DFT results

## cubic diamond (C), oxygen–boron complex (O<sub>C</sub>–B<sub>C</sub>), charge -2, spin 1/2, about C1 symmetry, nucleus: C with 3 C at 1.45 to 1.47 Å, 2.95 Å from the atom with the most spin
HSE06 hybrid DFT results
A(¹³C) principal value (smallest in magnitude): 34.8 MHz
¹³C hyperfine tensor eigenvalue with the second-largest absolute value: 34.9 MHz
largest-magnitude principal value of the ¹³C hyperfine tensor: 76.4 MHz
core contribution to A<sub>iso</sub>(¹³C): -15.5 MHz